DFT results

Within LAK on r2SCAN geometries, an H atom (neighbours Ga at 1.62 Å (which has 3 O), Ga at 1.75 Å (4 O); nearest O at 2.53 and 2.58 Å) at an O vacancy with one H 3.6 Å away (charge 0; as H on metal; the missing O was bonded to 2 Ga and 1 Zn; the metals nearest to the vacant site are Ga at 1.6 Å, Ga at 1.8 Å, Zn at 2.1 Å, Ga at 3.2 Å and Ga at 3.3 Å) in amorphous oxide of Ga and Zn in the atomic ratio 2:1 (remark: a learned potential made the glass; this form is never the stable one in HSE06) is found to have an atomic s spin population ρs in the PAW sphere of 0.000 electrons.
An In atom (neighbours O at 2.05, 2.18, 2.20 and 2.31 Å; nearest metal Zn at 3.04 Å; 1.93 Å from the defect) with the most spin in its sphere at an O vacancy with one H 2.4 Å away (charge 0; as H on metal; the missing O was bonded to 2 In and 1 Zn; the metals nearest to the vacant site are In at 1.9 Å, In at 2.3 Å, Zn at 2.4 Å, In at 3.2 Å and Zn at 3.3 Å) in low-density amorphous InGaZnO4 (5.53 g/cm³) was studied in LAK on r2SCAN geometries (remark: a learned potential made the glass; this form is never the stable one in HSE06), where its atomic s spin population ρs in the PAW sphere equals 0.159 electrons, its p contribution to the atom's net spin in its projector augmented-wave (PAW) sphere equals 0.106 electrons and its d-orbital spin population in the atom's PAW sphere equals -0.001 electrons.
Within r2SCAN meta-GGA, a Ga atom (neighbours O at 1.83 and 1.89 Å; H at 1.56 Å; nearest metal Zn at 2.54 Å; 1.56 Å from the defect) with the most spin in its sphere at an O vacancy with one H 2.5 Å away (charge 0; as H on metal; the missing O was bonded to 1 Ga and 2 Zn; the metals nearest to the vacant site are Ga at 1.6 Å, Zn at 1.7 Å, Zn at 2.3 Å, Ga at 3.2 Å and Ga at 3.4 Å) in amorphous oxide of Ga and Zn in the atomic ratio 1:1 (remark: a learned potential made the glass; this form is never the stable one in HSE06) is found to have an atomic s spin population ρs in the PAW sphere of 0.036 electrons, a p contribution to the atom's net spin in its projector augmented-wave (PAW) sphere of 0.114 electrons and a d-orbital spin population in the atom's PAW sphere of 0.013 electrons.
Within LAK on r2SCAN geometries, an In atom (neighbours O at 2.19, 2.21, 2.22, 2.24, 2.26 and 2.45 Å; nearest metal Ga at 3.10 Å; 7.64 Å from the defect) at an O vacancy holding one H (charge 0; as H on metal; the missing O was bonded to 4 In; nearest metals In at 2.0 Å, In at 2.3 Å, In at 2.4 Å, Ga at 3.4 Å and Ga at 3.6 Å) in amorphous oxide of In and Ga in the atomic ratio 1:2 (remark: a learned potential made the glass; it may ionize in a larger cell; this form is never the stable one in HSE06) is found to have an atomic s spin population ρs in the PAW sphere of 0.008 electrons, a p contribution to the atom's net spin in its projector augmented-wave (PAW) sphere of 0.001 electrons and a d-orbital spin population in the atom's PAW sphere of 0.000 electrons.